Calculated properties

When an ordered monolayer of the phosphonic acid C2H7O3P (R-PO(OH)2 → RPO3H* + ½ H2, R = ethyl) on (111) face of bare nickel (surface density 3.21 molecules per nm², 1 in each cell) is calculated with rev-vdW-DF2 (remark: not checked against measurements; uncertain by about 0.2 μB), the adsorbate-induced shift in the spin moment of the FM slab is 0.1 μB per molecule.